Calculated properties

Within DFT-HSE06, a neutral gallium-on-scandium antisite defect in Ga4Ti2Sc (I4/mmm, no. 139) (28-atom supercell) is found to have a DOS within ~0.4 eV of EF of 0.521 states/eV per atom.

A neutral yttrium-on-scandium antisite defect in CuAgScY (P4mm, no. 99) (32-atom supercell) was studied in SG4, where its DOS within ~0.4 eV of EF equals 0.828 states/eV per atom.

A neutral Ta vacancy in TiTa2Mo5 (I4/mmm) (32-atom cell) was studied in r2SCAN+SOC, where its DOS within ~0.4 eV of EF equals 0.810 states/eV per atom.

Within r2SCAN+rVV10, a neutral sulfur vacancy defect (site 4 of 4) in Bi5S7 (C2/m, no. 12) (36-atom supercell) is found to have a DOS within ~0.4 eV of EF of 0.072 states/eV per atom.

Within DFT-PBEsol, a substitutional germanium impurity at the silicon site in CoZrSi (Pnma, no. 62) (25% Ge doping) is found to have a DOS within ~0.4 eV of EF of 0.712 states/eV per atom.

A neutral zinc vacancy defect in Zn2Pd9V (P4/mmm, no. 123) (48-atom supercell) was studied in BEEF-vdW, where its DOS within ~0.4 eV of EF equals 0.949 states/eV per atom.

S substituting for O (site 4 of 4) in MgTi2O4 (R3m) (1 in 16) was studied in HSEsol, where its DOS within ~0.4 eV of EF equals 0.292 states/eV per atom.

Neutral interstitial oxygen in Ni2GdO4 (I41/a, no. 88) (28-atom supercell) was studied in DFT-r2SCAN, where its DOS within ~0.4 eV of EF equals 0.275 states/eV per atom, its near-EF spin polarization equals -58.37 %, its net spin magnetization integrated over the cell equals 32 Bohr magnetons and its largest on-site spin moment equals 6.748 Bohr magnetons.

Cu8Y3Mg (Cm, no. 8) was studied in DFT-HSE06, where its DOS within ~0.4 eV of EF equals 0.477 states/eV per atom.

CrTi4CN4 (R-3m, no. 166) was studied in DFT-PBEsol, where its DOS within ~0.4 eV of EF equals 0.392 states/eV per atom, its near-EF spin polarization equals 0.42 % and its largest on-site spin moment equals 1.850 Bohr magnetons.

Within BEEF-vdW, a substitutional phosphorus impurity at the carbon site (next to 6 Ti) in NbTi3C2N2 (R3m, no. 160) (1 out of 8) is found to have a DOS within ~0.4 eV of EF of 0.386 states/eV per atom.

A neutral Mg vacancy in MgSc2Ge2 (P4/mbm) (30-atom cell) was studied in r2SCAN+SOC, where its DOS within ~0.4 eV of EF equals 0.406 states/eV per atom.

Co7Ta (Fm-3m, no. 225) was studied in r2SCAN+rVV10, where its DOS within ~0.4 eV of EF equals 0.749 states/eV per atom, its near-EF spin polarization equals -73.10 % and its largest on-site spin moment equals 2.091 Bohr magnetons.

Within DFT-r2SCAN, Zn4Ag4TaSc7 (I4/mmm, no. 139) (dopants on nearby sites) is found to have a DOS within ~0.4 eV of EF of 0.790 states/eV per atom and a pair interaction energy (negative = attractive) of -0.416 eV.

Within r2SCAN+D3(BJ)-ATM+SOC, YB6 (Pm-3m, no. 221) is found to have a DOS within ~0.4 eV of EF of 0.118 states/eV per atom.

Within MGGAC, Ti2FeIr (Fm-3m) is found to have a DOS within ~0.4 eV of EF of 0.494 states/eV per atom, a near-EF spin polarization of 49.52 % and a largest on-site spin moment of 1.783 Bohr magnetons.